DFT results

* gaseous Zn(iPr)⁻, singlet, anion of: isopropylzinc: ωB97X-D3(BJ) zero-point energy 2.453 eV
* gaseous SiS⁺, doublet, cation of: silicon monosulfide: ωB97X-D3(BJ) zero-point energy 0.039 eV, harmonic wavenumber 628 cm-1